Compound & Case & Theory & Remark & log10 of the net rate per site in s⁻¹ at 250 °C, ignoring competing reactions & log10 of the net rate per site in s⁻¹ at 400 °C, ignoring competing reactions & log10 of the net rate per site in s⁻¹ at 550 °C, ignoring competing reactions \\
\hline
bare Mo(110) surface & reaction MoO2Cl2 → MoO2Cl2* (between the inhibitors) at a full inhibitor layer of 1-octanethiol (bound by OctSH → C8H17S* + ½ H2; 5.9 per nm²), less one molecule per cell,, supercell area 1.54 nm², p_gas = 10 Pa & transition-state theory on optB88-vdW//r2SCAN+rVV10 & not checked against measurements; from a constrained structure, not a true saddle; the reference layer relaxed to a lower form; the top may be a constrained point on the way into the layer; with estimated vibrations & 1.5 & 1.1 & 0.8 \\